Computed values

Q: What does HSE06 give for TiMoNbIr [F-43m]?
A: The density of states within about 0.2 eV of the Fermi energy is 0.367 states/eV per atom and the Fermi-surface average of vF is 2.894 10⁵ m/s.

Q: What does PET-OMat-S (machine-learned potential) give for HfRu2In [Fm-3m, no. 225] (remark: without LO-TO splitting)?
A: The maximum zone-center phonon frequency (no LO-TO splitting) is 186 cm⁻¹.

Q: What does HSE06 give for MnAu2Ga [Fm-3m, no. 225] (ε = +2.4% along [110], all other strain components zero)?
A: The magnetic moment per atom is 1.14 μB/atom.

Task: estimate the PBEsol result for NbRuNiAl [I-4m2, no. 119].
Answer: average volume per atom 13.8 Å3/atom

Q: What does HSE06 give for HfAlC2 [P4/mmm, no. 123] (uniaxially strained by -1.2% along [001])?
A: The lowest Γ-point phonon frequency excluding acoustic modes (imaginary reported as negative) is 193.8 cm⁻¹.

Task: estimate the r2SCAN result for BeZn3Te4 [P3m1].
Answer: average volume per atom 27.1 Å3/atom

Task: estimate the HSE06 result for MgGe2 [R-3m].
Answer: formation energy per atom -0.03 eV/atom

Q: What does r2SCAN give for ordered FrMnBr0.5Cl2.5 [Amm2, no. 38] (uniaxially strained by +2.4% along [100]) (remark: not the ground state)?
A: The lowest Γ-point phonon frequency excluding acoustic modes (imaginary reported as negative) is 21.07 cm⁻¹.